First-principles data

compound & symmetry & theory & bulk modulus [GPa] \\
\hline
L12 Mn3Ir & Pm-3m & r²SCAN & 144 \\
Y3SbAs2 & P-3m1, no. 164 & r²SCAN+rVV10 & 77 \\